Calculated properties

Compound, Space group, Case, Method, Isotropic component of the boron-11 hyperfine interaction [MHz], A_dip(¹¹B) (A∥ = A_iso + 2A_dip) [MHz], ¹¹B quadrupolar coupling constant C_Q [MHz], Atomic spin population (Voronoi partitioning) [electrons]
BN, F-43m, "Si on B's site next to a vacancy of N, charge -1, spin 1/2, about C1 symmetry, nucleus: B with 3 N at 1.54 to 1.56 Å and 1 Si at 2.14 Å, with the most spin", PBEsol on HSE06 geometries, 160, 25.9, 0.41, 0.342